DFT results

- rock-salt GdSb(100)/cubic Y₃Al₅O₁₂(100) interface: r2SCAN+rVV10 with HSE06 band edges (remark: this method failed a lab check: a barrier's change between two metals on one substrate; 4f levels left out) electron barrier height 1.84 eV, hole barrier height 4.41 eV
- Ba(110) on BaSO4(001) (baryte structure): r2SCAN+rVV10 (remark: this method failed its lab check) work of separation 0.46 J m⁻², work of adhesion (limited to the metal's work of cohesion) 0.46 J m⁻², contact angle 81 deg
- R-3m KTbS2(0001) on Fm-3m ZrO2(111): r2SCAN+rVV10 with HSE06 band edges (remark: 4f levels left out) VBO (KTbS₂ − ZrO₂) 4.41 eV, CBO (KTbS₂ − ZrO₂) 2.55 eV
- 1L HfSe₂ contacted by TiS₂: r2SCAN+rVV10 unrelaxed work of adhesion 0.252 J m⁻², height of the monolayer above the substrate surface 3.31 Å, contact work function 5.979 eV, vacuum level change (sheet-covered minus bare surface) -0.166 eV
- MgCu₂/AlGaN₂(000-1) interface: r2SCAN with HSE06 band edges (remark: this method failed its lab check) electron barrier height 2.19 eV, hole barrier height 1.99 eV
- B in place of Ge or Si at the interface of CoSi2(001) on Si0.5Ge0.5(001), 0.81×10¹⁴ per cm²: DFT (r2SCAN) (remark: another sort of site lies lower; the contact is strongly strained; an idealized interface; this method failed its lab check) E_seg (relative to bulk Si₀.₅Ge₀.₅) -0.75 eV, E_seg (relative to bulk CoSi₂) -1.95 eV
- junction between β-Al₁.₂₅In₀.₅Ga₀.₂₅O₃ and β-Ga₂O₃, coherently strained to (010)-oriented β-Ga₂O₃: a dielectric-dependent hybrid + spin-orbit coupling CBO (β-Ga₂O₃ − β-Al₁.₂₅In₀.₅Ga₀.₂₅O₃) -0.429 eV, calculated energy gap of β-Al₁.₂₅In₀.₅Ga₀.₂₅O₃ 5.590 eV, calculated energy gap of β-Ga₂O₃ 5.041 eV
- junction between In₀.₇₅Al₀.₂₅Sb and In₀.₈₇₅Ga₀.₁₂₅Sb, coherently strained to (001)-oriented InSb: HSE06 + spin-orbit coupling (remark: a layer has next to no gap) CBO (In₀.₈₇₅Ga₀.₁₂₅Sb − In₀.₇₅Al₀.₂₅Sb) -0.322 eV, VBO (In₀.₇₅Al₀.₂₅Sb − In₀.₈₇₅Ga₀.₁₂₅Sb) -0.089 eV, calculated energy gap of In₀.₇₅Al₀.₂₅Sb 0.387 eV, calculated energy gap of In₀.₈₇₅Ga₀.₁₂₅Sb -0.024 eV
- Fm-3m Ca(100) on I-42d CuPN2(101): r2SCAN+rVV10 with HSE06 band edges (remark: this method failed a lab check: a barrier's change between two metals on one substrate) electron barrier height 1.67 eV, hole barrier height 1.62 eV
- orthorhombic Na₃AgO₂(110) deposited on L-Mg₂NF(001): r2SCAN+rVV10 work of separation 0.95 J m⁻², shortest interfacial contact distance 1.92 Å, interface dipole (ID) -0.99 eV
- CaAl2 on BeTe(001): r2SCAN with HSE06 band edges (remark: this method failed its lab check) electron barrier height 1.25 eV, hole barrier height 1.16 eV
- amorphous La₀.₅Ti₀.₅O₁.₀₇N₀.₄₆ in contact with 1L MoS₂: DFT (r2SCAN) (remark: a learned potential made the glass; this method failed its lab check) gate dielectric density 5.058 g/cm³, insulator's high-frequency relative permittivity ε∞ 5.132